Simulation summary

Fm-3m Cu(100) on Pnma NdScO3(101) by r2SCAN+rVV10 => closest atomic contact across the interface 1.97 Å, interfacial dipole 1.70 eV
a-CaGeO3 on top of 4H-SiC by r2SCAN with hybrid band edges (remark: a learned potential made the glass) => ΔEv (barrier for holes) 2.631 eV
F-43m CdTe(110) on P-4m2 CdZnTe2(112) [zincblende (110)], fit 2 by r2SCAN+rVV10 with HSE06 band edges (remark: not checked against measurements) => VBO (CdTe relative to CdZnTe2) -0.07 eV, CBO (CdTe relative to CdZnTe2) -0.31 eV
I4/mmm Hf3Te2(001) on I4/mmm Ca4P2O(001) by r2SCAN+rVV10 => closest atomic contact across the interface 3.20 Å, interfacial dipole 0.54 eV
AgAlSe2(110) grown on AgGaSe2(110), fit 2 by r2SCAN+rVV10 with dielectric-dependent hybrid r2SCAN band edges (remark: not checked against measurements) => VBO (AgAlSe2 relative to AgGaSe2) -0.41 eV, CBO (AgAlSe2 relative to AgGaSe2) 0.77 eV
TiSi2–4H-SiC(000-1) interface by r²SCAN => interface energy 2.37 J/m2
C2/c Nb2O5(001) on P-31m CdAs2O6(10-11) by r2SCAN+rVV10 with HSE06 band edges => VBO (Nb2O5 relative to CdAs2O6) 0.34 eV, CBO (Nb2O5 relative to CdAs2O6) 0.23 eV
C_N substitutional defect at the HfN(111)/GaN(0001) heterointerface, incorporated dose: 2.85x10^14 at/cm2 by r²SCAN (remark: the cell has a built-in field; a lone dopant may differ; an idealized interface; this method failed its lab check on Si and Ge) => barrier height for electrons (ΦB,n) 0.51 eV, p-type Schottky barrier height 1.84 eV